First-principles data

compound; space group; case; functional; result
AlCNbTi; P-6m2; +0.8% biaxial strain in the (0001) plane; LDA; average volume per atom 13.8 Å3/atom
Cl6PbSnZn; P312; -; GGA-PBE; calculated energy band gap 1.56 eV